Simulation summary

With PET-OMat-S (machine-learned potential), we obtain for Al2Ga3InP6 [P-4m2, No. 115] (-1% biaxial strain in the (110) plane) an energy relative to the unstrained cell of 1.623 meV/atom and a mean in-plane stress, positive in tension of -1.222 GPa.